formula	space group	case	method	remark	result
freestanding Hf0.5Zr0.5O2 membrane with (111) faces and 5 cation layers, derived from the polar oIII polymorph (Pca2_1)	-	polar axis along c, alternating Hf/Zr layers, 3 OH⁻ added to the positive face and 3 H⁺ to the negative face per 1×2 cell (91 Å²)	r2SCAN+rVV10	not checked against measurements; sensitive to the arrangement of H; the k-mesh can miss a band edge	electron affinity from the bulk CBM at the positive polar surface 2.05 eV; electron affinity from the bulk CBM at the negative polar surface 1.26 eV
InMe3 adsorbed on fluorinated bixbyite In2O3(111), with 10.1 F per nm²	-	coverage 0.56 per nm², reacted: split into InC2H6 (on F and O) and CH3 (on O), 1 In-C bond opened	RPBE-D3//r2SCAN+rVV10	not checked against measurements; electrons probably enter the slab's conduction band, so it's sensitive to the cell and method; one of several forms of this termination; other products may be lower	reactive adsorption energy from the gas (negative if exothermic) -2.24 eV
aqueous conversion of [Zn(C2H7NO)(OH)(H2O)]⁺ (distorted tetrahedral, singlet, ligand bound by 1 alcohol OH and 1 amine N, protonated at coordinated alcohol O) to [Zn(C2H7NO)(OH)(H2O)2]⁺ (tetrahedral, singlet, ligand bound by 1 amine N, protonated at alcohol O)	-	balanced by liquid water; ligand, in any protonation state: ethanolamine	ωB97M-V/SMD//B3LYP-D4 with no outer waters	not checked against measurements	change in standard Gibbs free energy at 25 °C 11.0 kJ/mol
a-SiCN:H (39 at.% H, Si36N22C28H54)	-	reaction Si-CH3 + H2O → Si-OH + CH4 of one molecule with one Si-CH3 bond, on average for 3 bonds taken as representative	r2SCAN on r2SCAN+rVV10 geometries	barely checked against measurements; the glass is a bond-switching model; probably about 0.2 eV too low, to judge by coupled cluster on molecules	reaction barrier measured from the free molecule and the empty glass 2.04 eV; ETS − E(lowest state of the molecule beside the bond) 2.40 eV
CaHfO3 crystallized in a perovskite lattice	-	SG Pnma, σij = 0, pseudocubic a ≤ b ≤ c	LDA	this method missed its lab check	lattice parameter a 3.931 Å; b 3.942 Å; unit cell parameter c 3.942 Å; V per formula unit 61.05 Å^3
O adsorbed on clean Al(100), coverage 6.3 nm⁻²	-	removal of one surface atom as AlO(g), surface unit cell of 1.27 nm²	r2SCAN+rVV10	not checked against measurements; a rebuilt layer, which a real surface needn't reach; an upper bound	lowest removal energy found among the sites, with any ligands supplied by the surface 6.71 eV
otherwise hydrogen-covered silicon (001)-(2×1) surface	-	reaction Cl* + H* → HCl(g) (recombinative desorption; both atoms leave one Si atom) with both atoms from the first of two neighbouring top atoms that aren't dimerised (SiH-Cl and GeH-H), surface cell area 2.36 nm²	ωB97M-V//r2SCAN+rVV10 with a CCSD(T) cluster correction	not checked against measurements	E_rxn to fully separated products 2.50 eV; ΔE_rxn (adsorbed products, before desorption) 2.34 eV; product desorption energy 0.16 eV
the aqueous cleavage of the Ge-N bond of Ge(OH)3-NHGe(OH)3 (a cluster model of the oxidised surface of a nitride of Ge) by HF with H3O⁺	-	3 further explicit waters, etchant at 1 mol/L, its parts already together, associative path	LC-ωPBE-D3(BJ)/SMD//B3LYP-D4	this method missed its lab check	free energy of the pre-reaction complex with respect to the isolated reactants at 25 °C 13.8 kJ/mol; G_rel of the 1st TS (forming Ge–F bond, 25 °C, zero at separated reactants) 20.3 kJ/mol; free energy ΔG of the reaction intermediate referenced to infinitely separated reactants (adduct, 25 °C) -26.5 kJ/mol; relative free energy of TS2 at 25 °C (Ge-N cleavage, separated reactants taken as zero) 10.5 kJ/mol; product-complex free energy at 25 °C, referenced to the free reactants -37.2 kJ/mol
bare CoSi2(111), ending in a Si-Co-Si trilayer	-	surface Si atom (bonded to 4 Co; 2.9 Å below the surface's top heavy atom; one of 9 alike)	r2SCAN on r2SCAN+rVV10 geometries	-	ground-state partial charge on Si from Bader analysis 0.67 e; final-state Bader charge of Si, including the core-hole charge -0.37 e
a-SiO2 with F coverage of 4.1 nm⁻²	-	Cl atom (in CH3AlCl; bonded to Al) of reacted AlMe2Cl (split into CH3AlCl (on O) and CH3 (on Si)), surface coverage 0.69 nm⁻²	HSE06 ΔSCF on r2SCAN+rVV10 geometries	not checked against measurements; one small patch, and a learned potential made the glass; the surface is metastable, as it has a lower form; other products may be lower	core-level Cl 2p3/2 binding-energy shift (relative to Cl bonded to Al in gaseous AlMe2Cl) -0.46 eV
ABC-type thermal ALD process for NbSi2 on Si-terminated NbSi2(10-12) (A = Nb(N(CH3)2)5, B = SiCl4, C = H2)	-	doses: 10 Pa for 2 s then 100 Pa for 10 s then 100 Pa for 10 s, with 5 s purges	a mean-field microkinetic model on RPBE//rev-vdW-DF2 (worse than guessing on published processes)	this model missed its lab check; growth from the precursor alone may be false; the model has no sink for the precursor's carbon, so any that stays limits growth; some by-products' volatility is assumed; saturation is unsure, as dense layers rebuild the surface; no growth of NbSi2; that may be false, as this functional puts deposition too far uphill	net Nb GPC at 400 °C 0.00 atoms/nm²; net Si GPC at 400 °C 0.00 atoms/nm²
La3Tl5	Cmcm	r²SCAN meta-GGA geometry, axes labelled c, a, b from longest to shortest	HSE06 + Boltzmann transport with a constant relaxation time	the same calculation in r2SCAN missed its lab check on Hall coefficients for a constant mean free path	low-field ordinary Hall constant at 295 K for a field applied along the a direction (positive if hole-like) -3.37 ×10⁻¹⁰ m³/C; initial slope dρ_H/dB of the ordinary Hall resistivity for B ∥ b at 295 K (negative if electron-like) -6.46 ×10⁻¹⁰ m³/C; low-field ordinary RH (295 K, H ∥ c) -8.23 ×10⁻¹⁰ m³/C; ordinary RH at 295 K (low-field limit, directional average, negative if electron-like) -6.02 ×10⁻¹⁰ m³/C
AlH3 adsorbed on Ru(0001)	-	-	detailed balance with unit sticking on r2SCAN+rVV10//rev-vdW-DF2	the same calculation in rev-vdW-DF2 missed its lab check on binding energies	desorption rate constant at 200 °C, log10(k/s⁻¹) -27.3; desorption rate constant at 300 °C, log10(k/s⁻¹) -19.8; desorption rate constant at 400 °C, log10(k/s⁻¹) -14.5
model native oxide of W: a-WO3, 4.1 OH nm⁻²	-	reaction SiMe2(NMe2)2 → SiMe2(NMe2)* + NMe2* (SiMe2(NMe2)2 = bis(dimethylamino)dimethylsilane), 1.46 nm² slab cell, gas phase at 10 Pa	transition-state theory on HSE06-D3(BJ)//r2SCAN+rVV10	r2SCAN+rVV10 missed its lab check on sticking probabilities; one patch of a glass that a learned potential made; the product can fall back, so it assumes a further step that takes 1 s; with estimated vibrations	log10 of the site-normalized net reaction rate in s⁻¹ at 150 °C, with competing channels neglected -2.4; log10 of the site-normalized net reaction rate in s⁻¹ at 250 °C, with competing channels neglected -5.1; log10 of the site-normalized net reaction rate in s⁻¹ at 350 °C, with competing channels neglected -6.9; log10 of the site-normalized net reaction rate in s⁻¹ at 450 °C, with competing channels neglected -8.3
the gas-phase dissociative electron attachment e⁻ + CF2ClCF2Cl → CF2ClCFCl⁻ (as loosely held pieces) + F	-	parent molecule: 1,2-dichlorotetrafluoroethane	B2GP-PLYP-D3(BJ)//ωB97X-D3(BJ)	not checked against measurements	0 K thermochemical limit for the reaction 2.28 eV
NiCp2 adsorbed on Ni-terminated δ-Ni2Si(100) (axes b < a < c)	-	-	optB88-vdW//rev-vdW-DF2	the same calculation in rev-vdW-DF2 missed its lab check	surface binding energy of the adsorbate, Eb (negative if bound) -1.68 eV; reaction energy of formation from solid nickel, gaseous CH4 and gaseous H2 11.19 eV
adsorbed CH2 on Ir(111) with preadsorbed CH at 7.8 per nm²	-	1.03 nm² surface supercell	optB88-vdW//rev-vdW-DF2	the same calculation in rev-vdW-DF2 missed its lab check on clean surfaces	formation energy (reference species: CH4(g), H2(g)) 0.98 eV
gas-phase dissociative ionization e⁻ + Ru(allyl)(cod) → Ru(cod) + allyl⁺ + 2 e⁻	-	cod: 1,5-cyclooctadiene	r2SCAN-D4//ωB97X-D3(BJ)	not checked against measurements	0 K thermochemical limit for the reaction 11.05 eV
MoOCl4 adsorbed on bare W(110)	-	coverage 0.88 per nm², reacted: split into MoCl2 (on W), O (on W) and 2 × Cl (on W), 1 Mo-O and 2 Mo-Cl bonds opened	r2SCAN+rVV10	this method missed its lab check	reactive adsorption energy from the gas (negative if exothermic) -8.49 eV
one Sb atom on free-standing monolayer h-BN with a four-atom hole (one N and its three neighbours)	-	-	HSE06+rVV10 on r2SCAN+rVV10 geometries	the same calculation in r2SCAN+rVV10 missed its lab check	binding energy at the most stable site, relative to the free atom (positive = bound) 6.96 eV; energy of the lowest-energy site referenced to the adatom on the pristine sheet -6.79 eV
cadmium sulfide	P6_3mc	shear displacement of 1/3[1-100] across the (0001) slip plane, glide-set plane, 2% in-plane biaxial compression	LDA on r2SCAN geometries	not checked against measurements	unstable SFE with out-of-plane relaxation only 745 mJ/m²; generalised stacking fault energy at complete slip, with relaxation restricted to the normal direction 8.6 mJ/m²
amorphous InGaZnO_x (In/Ga/Zn molar ratio 1/3/6)	-	Zn atom (neighbours O at 1.95, 2.02, 2.13 and 2.32 Å; H at 1.62 Å; nearest metal Ga at 2.76 Å; 1.62 Å from the defect) at an O vacancy holding one H (charge -1; as H on metal; the missing O was bonded to 2 Ga and 1 Zn; nearest metals Ga at 1.8 Å, Zn at 2.0 Å, Ga at 2.4 Å, Zn at 2.5 Å and Zn at 3.1 Å)	HSE06 on r2SCAN geometries	such values missed their lab check; a learned potential made the glass; it may ionize in a larger cell; metals trap two of the electrons, and in HSE06 such forms are almost never as stable as charge +1; the sign means little, as η is near 1	C_Q(⁶⁷Zn) 19.0 MHz; asymmetry parameter of the nuclear quadrupole interaction 0.99
pristine Cu(111) after an uptake of 1.5 Br atoms nm⁻²	-	recoil ejection of Br from the surface, T = 0 K, cell area A = 0.66 nm², outward recoil ⊥ surface, outermost Br bound to 3 substrate Cu atoms	RPBE on r2SCAN geometries	the same calculation in r2SCAN missed its lab check on differences between elements' cohesive energies	vertical dissociation energy for removing a neutral bromine atom at fixed geometry 2.57 eV
loss of Cl⁻ from BCl2(NH2) on gas-phase electron attachment to leave neutral BCl(NH2)	-	-	ωB97M-V//ωB97X-D3(BJ)	not checked against measurements	0 K thermochemical limit for the reaction 1.68 eV